r2SCAN+rVV10//rev-vdW-DF2 gives the reaction Mo(N(CH3)2)4(g) + 7/4 CH3OH(g) → Mo(s) + HN(CH3)2(g) + 7/4 CO(g) + 3/2 N2(g) + 6 CH4(g) (remark: this method missed its lab check, putting depositions too far uphill) an electronic reaction energy of -2.01 eV, a reaction free energy with each gas at 1 bar (200 °C) of -7.59 eV, a reaction free energy with each gas at 1 bar (300 °C) of -8.63 eV and a reaction free energy with each gas at 1 bar (400 °C) of -9.65 eV.

rev-vdW-DF2 predicts that the reaction Ru(CH2CHCHCH2)(PhEt)(g) + 16 O2(g) → Ru(s) + 12 CO2(g) + 8 H2O(g) (PhEt: ethylbenzene) (remark: this method missed its lab check, putting depositions too far uphill) has an electronic reaction energy of -66.89 eV, a reaction free energy with each gas at 1 bar (200 °C) of -68.23 eV, a reaction free energy with each gas at 1 bar (300 °C) of -68.59 eV and a reaction free energy with each gas at 1 bar (400 °C) of -68.97 eV.

optB88-vdW//rev-vdW-DF2 predicts that the reaction Rh(CH2CHCH2)(CO)2(g) → Rh(s) + 1/2 CH3CHCH2(g) + 1/2 CH2CCH2(g) + 2 CO(g) (remark: this method missed its lab check, putting depositions too far uphill) has an electronic reaction energy of 1.54 eV, a reaction free energy with each gas at 1 bar (200 °C) of 0.06 eV, a reaction free energy with each gas at 1 bar (300 °C) of -0.23 eV and a reaction free energy with each gas at 1 bar (400 °C) of -0.50 eV.